| crystal | space group | system | method | result |
|---|---|---|---|---|
| orthorhombic Al$_3$Cu$_2$Mn | No. 65 | - | PBEsol+DMFT | largest local d moment surviving at long times in the paramagnet 1.673 μB; largest instantaneous d-shell magnetic moment 2.411 μB |
| rhombohedral Pt$_3$Ru$_2$ | No. 166 | biaxial ε$_∥$ = +0.8%, (0001) plane | PBEsol+DMFT | largest local d moment surviving at long times in the paramagnet 0.132 μB; largest instantaneous d-shell magnetic moment 1.612 μB; quasiparticle mass enhancement factor m*/m$_b$ 1.088 |